Computed values

| formula | symmetry | method | result |
|---|---|---|---|
| IrSr2BaO5 | Immm | r2SCAN | effective electron mass in the a direction 0.52 m_e; effective mass of electrons along the crystallographic b axis 33 m_e |
| V2OF7 | Cm | r2SCAN+U+rVV10 | me*[001] 3.7 m_e; effective mass of electrons along the crystallographic b axis 40 m_e |
| Cd2Fr3Cl7 | I4/mmm | r2SCAN+rVV10 | me* in the ab plane 0.36 m_e; me*[001] 1.4 m_e |
| C6H20Cl2N4O4S | C2/c | r2SCAN+rVV10 | effective mass of electrons along the crystallographic b axis 1.5 m_e; me* along [101] 2.1 m_e; me* at 30° from c 3.8 m_e |
| MoY3Na4O8 | R-3m | r2SCAN+U | me* in the ab plane 1.1 m_e; me*[001] 2.1 m_e |
| Pb2KRbF6 | Amm2 | r2SCAN | me*[001] 0.54 m_e; effective mass of electrons along the crystallographic b axis 0.58 m_e; effective electron mass in the a direction 1.2 m_e |
| Tl2TiCl5F | I4mm | r2SCAN+rVV10 | me* in the ab plane 1.7 m_e; me*[001] 5.2 m_e |
| Sr4CoTiO8 | Cmmm | r2SCAN+U | me*[001] 3.2 m_e; effective electron mass in the a direction 3.2 m_e; effective mass of electrons along the crystallographic b axis 20 m_e |
| BiFeB2O6 | R-3 | r2SCAN+U | me* in the ab plane 22 m_e; me*[001] 18 m_e |
| CoAgF4 | Cmmm | r2SCAN+U | effective mass of electrons along the crystallographic b axis 2.1 m_e; me*[001] 16 m_e |
| NpAuNa2O6 | C2/m | r2SCAN | effective mass of electrons along the crystallographic b axis 2.1 m_e; me*[001] 2.4 m_e |
| WMg2CuO6 | P1 | r2SCAN | me* at 7° from a 7.8 m_e; me* at 22° from c 35 m_e |
| V3O5F | Amm2 | r2SCAN+U | effective mass of electrons along the crystallographic b axis 0.92 m_e; effective electron mass in the a direction 7.5 m_e; me*[001] 7.6 m_e |
| SrTl2LiBr5 | Cmc21 | r2SCAN+rVV10 | effective electron mass in the a direction 0.32 m_e; me*[001] 0.42 m_e; effective mass of electrons along the crystallographic b axis 0.90 m_e |
| TaTiCa2O6 | C2/m | r2SCAN+U | me* (2° from a*) 0.63 m_e; effective mass of electrons along the crystallographic b axis 1.1 m_e; me* at 2° from c 1.2 m_e |
| MnSr2Sb2 | Pnma | r2SCAN+rVV10 | me*[001] 0.63 m_e; effective mass of electrons along the crystallographic b axis 4.0 m_e; effective electron mass in the a direction 7.1 m_e |